disilicon carbide (Si2C) (No. 119), (100) face, thickness t = 8.1 Å by r2SCAN+rVV10 (remark: doubtful) → work function 4.70 eV
ordered MoSe0.5Te1.5 (No. 10), 2D sheet, 2 monolayers by rVV10 (remark: doubtful) → mean electron effective mass 0.68 m_e
LaCuNiGe2 (I-4m2) by PBEsol → volume 17.2 Å³/atom
P4N3Cl11 (R3), As substituting for N, 1 in 6 by WC → calculated widest gap near the Fermi level 2.202 eV, calculated gap between filled and empty levels 2.202 eV